LDA gives Ca6BiPbN2 (space group Fm-3m) a DOS within ~0.2 eV of EF of 0.484 states/eV per atom, a shear modulus (VRH average) of 46.55 GPa, a polycrystalline Young's modulus (Hill) of 110.8 GPa, an elastic constant C11 of 118.4 GPa, an elastic constant C12 of 30.13 GPa and an elastic constant C44 of 48.21 GPa.
PBEsol predicts that cubic Ni3Pd (space group Fm-3m) has a DOS within ~0.2 eV of EF of 1.648 states/eV per atom, an average Fermi velocity of 2.157 10⁵ m/s, a DOS spin polarization near EF of -69.35 % and a largest on-site spin moment of 0.676 μB.